Computed values

Cu4BiAsP2S4 (Pm)
functional: LDA
remark: doubtful: it includes the strain energy of another functional's geometry
alloy formation enthalpy from the Pm parent compounds Cu4BiAs3S4 and Cu4BiP3S4: 4.677 meV atom⁻¹